{"compound": "monoclinic HfO₂", "space_group": "P2₁/c, no. 14", "system": "molybdenum substituting for hafnium, charge -3, spin 1/2, about C1 symmetry", "method": "HSE06", "remark": "this charge is never the stable one", "integrated spin density summed over all Hf sites [electrons]": -0.12, "integrated spin density summed over all Mo sites [electrons]": 1.00, "integrated spin density summed over all O sites [electrons]": 0.12}
{"compound": "BCl₃ on Si(100)-(2×1) where every dimer carries one OH on one atom and one H on the other, the OH always on the same side of the row", "system": "coverage 0.85 per nm², reacted: split into BOHCl2 (with OH from the surface, unbound) and Cl (on Si), 1 B-Cl bond opened", "method": "ωB97M-V//r2SCAN+rVV10", "remark": "not checked against measurements; other products may be lower", "reactive adsorption energy from the gas (negative if exothermic) [eV]": -1.36}
{"compound": "wurtzite GaN", "space_group": "P6₃mc, no. 186", "system": "platinum substituting for gallium, neutral, 3 unpaired electrons, 1e20 defects/cm³, averaged over directions", "method": "PBEsol (partly with r2SCAN force constants) + T-matrix and Boltzmann transport", "remark": "the same calculation in r2SCAN missed its lab check; leaves out scattering by the defect's spin or reorientation", "lattice thermal conductivity (LTC) at T = 200 K [W/m-K]": 117, "lattice thermal conductivity (LTC) at T = 400 K [W/m-K]": 73.4, "lattice thermal conductivity (LTC) at T = 600 K [W/m-K]": 54.5}
{"compound": "reaction Al(N(CH3)2)(iPr-amd)* → Al(N(CH3)2)* + iPr-amd* on Al/Co-terminated CoAl(110)", "system": "iPr-amd: N,N'-diisopropylacetamidinate", "method": "harmonic transition-state theory on r2SCAN+rVV10//rev-vdW-DF2", "remark": "the same calculation in rev-vdW-DF2 missed its lab check on barriers; the program warned about an electronic state; the slab's lower magnetic state isn't used", "log10 k_fwd (s⁻¹) at 200 °C": 2.8, "log10 k_fwd (s⁻¹) at 300 °C": 4.5, "log10 k_fwd (s⁻¹) at 400 °C": 5.7, "log10 of the reverse rate constant in s⁻¹ at 300 °C, per site at unit coverages": 6.5}
{"compound": "gaseous cyclo[CH(SiCl3)CHCHCHCH]", "system": "10 Pa in 100 Pa of N2", "method": "unimolecular rate theory on CCSD(T)//PBE0-D3(BJ)", "remark": "the same calculation in ωB97M-V missed its lab check on main-group rates; faster routes may be missing", "log10 of an upper bound on the total one-step unimolecular decomposition rate in s⁻¹ at 100 °C": -24.9, "log10 of an upper bound on the total one-step unimolecular decomposition rate in s⁻¹ at 200 °C": -15.4, "log10 of an upper bound on the total one-step unimolecular decomposition rate in s⁻¹ at 300 °C": -9.3, "log10 of an upper bound on the total one-step unimolecular decomposition rate in s⁻¹ at 400 °C": -4.9, "T(k_tot,upper = 0.01 s⁻¹) for one-step unimolecular decomposition [°C]": 490}
{"compound": "Hf₀.₅Zr₀.₅O₂ (polar orthorhombic Pca2₁) doped with Y on 6.25% of the cation sublattice and charge-balanced by vacancies on 1.56% of O sites", "system": "(111) film at +2% biaxial strain, one quasi-random Hf15Zr15Y2O63 cell, uniform polarization reversal through the tetragonal structure", "method": "r2SCAN+rVV10", "mean anion displacement relative to the cations [Å]": 0.487, "effective charge of an anion over its travel [e]": -1.95}
{"compound": "NaTl-type LiZn", "space_group": "Fd3̄m, no. 227", "system": "r2SCAN structure", "method": "LAK", "⟨v_F⟩ [×10⁵ m/s]": 11.6}
{"compound": "Al(CH3)3Cl adsorbed on Al/Ir-terminated IrAl(110)", "method": "rev-vdW-DF2", "net QTAIM charge on the adsorbate [e]": -0.31, "adsorption-induced work function change at a coverage of one adsorbate per 1.02 nm² [eV]": -0.15, "top harmonic vibrational frequency of the adsorbed species [1/cm]": 2998}
{"compound": "an extra Ga atom in amorphous Si2N2O", "system": "Fermi level at mid-gap", "method": "PBEsol on r2SCAN geometries", "remark": "not checked against measurements; a learned potential made the glass; the guest binds to a flaw of the glass in some cells", "equilibrium charge state [e]": 1}
{"compound": "InGaZnO₄", "space_group": "P2/m, no. 10", "system": "defect pair of aluminum substituting for gallium and a vacant gallium site, Ga and Zn ordered in rows, charge -2, spin 1/2, about Cs symmetry, nucleus: In with 6 O at 2.16 to 2.24 Å, 3.08 Å from the atom with the most spin", "method": "r2SCAN on HSE06 geometries", "remark": "the isotropic part lacks core polarization", "Fermi contact hyperfine parameter a of ¹¹⁵In [MHz]": -11.1, "¹¹⁵In dipolar hyperfine coupling T (A∥ = A_iso + 2T) [MHz]": -0.54}
{"compound": "reaction 4 IrAl(s) + Ir(acac)3(g) → 2 Al2O3(s) + 5 Ir(s) + 39/4 C(s) + 21/4 CH4(g)", "system": "acac: acetylacetonate", "method": "r2SCAN+rVV10//rev-vdW-DF2", "remark": "this method missed its lab check, putting depositions too far uphill", "ZPE-uncorrected reaction energy (electronic energies only) [eV]": -18.66, "Gibbs free energy of reaction at 200 °C and 1 bar partial pressure of each gas [eV]": -20.79, "Gibbs free energy of reaction at 300 °C and 1 bar partial pressure of each gas [eV]": -21.14, "Gibbs free energy of reaction at 400 °C and 1 bar partial pressure of each gas [eV]": -21.48}
{"compound": "bare tetragonal W2N(001), of the β-Mo2N type", "system": "MoO2Cl2 adsorbed, 1.46 nm² cell, gas at 10 Pa", "method": "transition-state theory on rev-vdW-DF2//r2SCAN+rVV10", "remark": "not checked against measurements; its electronic state is in doubt; the slab has a lower form", "log10 of the equilibrium fractional coverage by the intact molecule at 250 °C, ignoring reactions": 0.0}